{"compound": "tetragonal Ca₂PtAu₃Al₄", "space_group": "P4̄m2, No. 115", "method": "r²SCAN", "energy width ΔE of the hyperbolic window [eV]": 0.00, "average interband ε₂ between 800 and 2500 nm": 49}
{"compound": "SnAs2O4", "space_group": "P21/c", "method": "r²SCAN", "elastic constant C44 [GPa]": 14.8, "elastic constant C55 [GPa]": 10.5, "elastic constant C66 [GPa]": 18.9, "elastic constant C15 [GPa]": -2.1, "elastic constant C25 [GPa]": 4.8, "elastic constant C35 [GPa]": -2.5}